Computed values

crystal & space group & theory & ΔH_f [eV/atom] \\
\hline
YNi₃BeB & P6/mmm & DFT (r2SCAN) & -0.51 \\